Simulation summary

When Rb$_2$KSbF$_6$ [No. 146] is calculated with r²SCAN, the theoretical least direct gap with spin-orbit coupling is 5.01 eV.
When KNaReCl$_6$ [No. 163] is calculated with r²SCAN+rVV10, the distance to the next valence band of its spin is 0.00 eV.
When C18H20Cl6N2O2Pt [P-1] is calculated with r²SCAN+rVV10, the quadrupole coupling size (O) is 8.67 MHz and the highest NQR line (O) is 2.36 MHz.
We ran r²SCAN on La$_2$AgGaS$_5$ [No. 36] and found that its hole mass (along c) is 2.4 m_e, its hole mass (along b) is 3.4 m_e and its hole mass (along a) is 3.6 m_e.
When Ag$_{14}$AuAs [No. 38] is calculated with r²SCAN, the states at the Fermi level is 0.29 per eV per atom.
When AgRh(PO4)2 [P-1] is calculated with HSE, the theoretical least direct gap is 1.10 eV.
When Au$_2$AlSn$_2$ [No. 36] is calculated with r²SCAN, the resistivity times mean free path along worst axis is 53.8 ×10⁻¹⁶ Ω m².
We ran r²SCAN+rVV10 on BaTi$_3$Bi$_4$ [No. 69] and found that its permittivity at 633 nm (ε1) is -0.09 and its permittivity at 633 nm (ε2) is 19.